Computed values

hybrid DFT (HSE06) run on MgPb₅Se₃S₃ in P4/mmm finished: formation energy = -0.7 eV/atom